Y₃Ag₃Ga₈ (#71), r2SCAN-relaxed structure, a < b < c by PBEsol + Boltzmann transport with a constant relaxation time (remark: the same calculation in r2SCAN missed its lab check on Hall coefficients for a constant mean free path) => ordinary weak-field Hall coefficient at 295 K (negative if electron-like) (field along a) -15.5 ×10⁻¹⁰ m³/C, ordinary weak-field Hall coefficient at 295 K (negative if electron-like) (field along b) -5.38 ×10⁻¹⁰ m³/C, ordinary weak-field Hall coefficient at 295 K (negative if electron-like) (field along c) -15.3 ×10⁻¹⁰ m³/C, ordinary weak-field Hall coefficient at 295 K (negative if electron-like) (averaged over directions) -12.1 ×10⁻¹⁰ m³/C
La₇Os₄C₉ (#12), crystal structure from r²SCAN, cell edges b, c, a in order of increasing length by r²SCAN + Boltzmann transport with a constant relaxation time (remark: this method missed its lab check on Hall coefficients for a constant mean free path) => ordinary weak-field Hall coefficient at 295 K (negative if electron-like) (averaged over directions) 10.3 ×10⁻¹⁰ m³/C
TaNi₂Te₂ (#62), DFT-r2SCAN optimised structure, b0 < a0 < c0 by r²SCAN + Boltzmann transport with a constant mean free path (remark: this method missed its lab check; without dispersion, so weakly bound layers or chains may lie too far apart; the mean Hall coefficient's sign depends on the scattering that is assumed; the bands' parts of the mean Hall coefficient nearly cancel, so unequal scattering could change even its sign; so anisotropic that a polycrystal's value can lie far from the mean; numerically unsure, as it hardly conducts in one direction) => ordinary weak-field Hall coefficient at 295 K (negative if electron-like) (field along a) 8.26 ×10⁻¹⁰ m³/C, ordinary weak-field Hall coefficient at 295 K (negative if electron-like) (field along b) -15.9 ×10⁻¹⁰ m³/C, ordinary weak-field Hall coefficient at 295 K (negative if electron-like) (field along c) 6.00 ×10⁻¹⁰ m³/C, ordinary weak-field Hall coefficient at 295 K (negative if electron-like) (averaged over directions) -0.533 ×10⁻¹⁰ m³/C
1T-TiSe2 (P-3m1), r2SCAN structure by r²SCAN + spin-orbit coupling + Boltzmann transport with a constant relaxation time (remark: the same calculation in r2SCAN missed its lab check on Hall coefficients for a constant mean free path; without dispersion, so weakly bound layers or chains may lie too far apart; it has a gap, or nearly one, in some functional, so may be no metal; the lattice has imaginary phonons at 295 K in one or more functionals; the mean Hall coefficient's sign depends on the scattering that is assumed; so anisotropic that a polycrystal's value can lie far from the mean) => ordinary weak-field Hall coefficient at 295 K (negative if electron-like) (field along a) -32.5 ×10⁻¹⁰ m³/C, ordinary weak-field Hall coefficient at 295 K (negative if electron-like) (field along c) 108 ×10⁻¹⁰ m³/C, ordinary weak-field Hall coefficient at 295 K (negative if electron-like) (averaged over directions) 14.5 ×10⁻¹⁰ m³/C
shandite-type Rh₃Pb₂S₂, relaxed using the r2SCAN functional by r²SCAN + spin-orbit coupling + Boltzmann transport with a constant relaxation time (remark: the same calculation in r2SCAN missed its lab check on Hall coefficients for a constant mean free path) => ordinary weak-field Hall coefficient at 295 K (negative if electron-like) (field along a) -4.80 ×10⁻¹⁰ m³/C, ordinary weak-field Hall coefficient at 295 K (negative if electron-like) (field along c) 0.228 ×10⁻¹⁰ m³/C, ordinary weak-field Hall coefficient at 295 K (negative if electron-like) (averaged over directions) -3.12 ×10⁻¹⁰ m³/C
MgAl2 (I41/amd), r2SCAN structure by LAK + Boltzmann transport with a constant mean free path (remark: the same calculation in r2SCAN missed its lab check) => ordinary weak-field Hall coefficient at 295 K (negative if electron-like) (field along a) 0.100 ×10⁻¹⁰ m³/C, ordinary weak-field Hall coefficient at 295 K (negative if electron-like) (field along c) -0.593 ×10⁻¹⁰ m³/C, ordinary weak-field Hall coefficient at 295 K (negative if electron-like) (averaged over directions) -0.131 ×10⁻¹⁰ m³/C
TiP-type HfAs, relaxed using the r2SCAN functional by PBEsol + Boltzmann transport with a constant relaxation time (remark: the same calculation in r2SCAN missed its lab check on Hall coefficients for a constant mean free path) => ordinary weak-field Hall coefficient at 295 K (negative if electron-like) (field along a) -20.9 ×10⁻¹⁰ m³/C, ordinary weak-field Hall coefficient at 295 K (negative if electron-like) (field along c) -10.5 ×10⁻¹⁰ m³/C, ordinary weak-field Hall coefficient at 295 K (negative if electron-like) (averaged over directions) -17.4 ×10⁻¹⁰ m³/C
C11b TaNi₂, relaxed using the r2SCAN functional by LAK + Boltzmann transport with a constant relaxation time (remark: the same calculation in r2SCAN missed its lab check on Hall coefficients for a constant mean free path; the lattice has imaginary phonons at 295 K in one or more functionals) => ordinary weak-field Hall coefficient at 295 K (negative if electron-like) (field along a) 2.65 ×10⁻¹⁰ m³/C, ordinary weak-field Hall coefficient at 295 K (negative if electron-like) (field along c) 2.10 ×10⁻¹⁰ m³/C, ordinary weak-field Hall coefficient at 295 K (negative if electron-like) (averaged over directions) 2.47 ×10⁻¹⁰ m³/C
B2 OsSi by PBEsol + Boltzmann transport with electron-phonon scattering (remark: the same calculation in r2SCAN missed its lab check on Hall coefficients for a constant mean free path) => ordinary weak-field Hall coefficient at 295 K (negative if electron-like) 1.94 ×10⁻¹⁰ m³/C, phonon-limited Hall mobility at 295 K 46 cm²/(V s)
B2 CaCd (Pm-3m), r2SCAN structure by r²SCAN + spin-orbit coupling + Boltzmann transport with a constant mean free path (remark: the same calculation in r2SCAN missed its lab check) => ordinary weak-field Hall coefficient at 295 K (negative if electron-like) 0.441 ×10⁻¹⁰ m³/C
B20 RhSi (#198), relaxed using the r2SCAN functional by r²SCAN + Boltzmann transport with a constant relaxation time (remark: this method missed its lab check on Hall coefficients for a constant mean free path; the mean Hall coefficient's sign depends on the scattering that is assumed) => ordinary weak-field Hall coefficient at 295 K (negative if electron-like) -44.7 ×10⁻¹⁰ m³/C
tr6-CaSi₂, relaxed using the r2SCAN functional by LAK + Boltzmann transport with a constant mean free path (remark: the same calculation in r2SCAN missed its lab check; so anisotropic that a polycrystal's value can lie far from the mean) => ordinary weak-field Hall coefficient at 295 K (negative if electron-like) (field along a) 11.7 ×10⁻¹⁰ m³/C, ordinary weak-field Hall coefficient at 295 K (negative if electron-like) (field along c) -25.2 ×10⁻¹⁰ m³/C, ordinary weak-field Hall coefficient at 295 K (negative if electron-like) (averaged over directions) -0.601 ×10⁻¹⁰ m³/C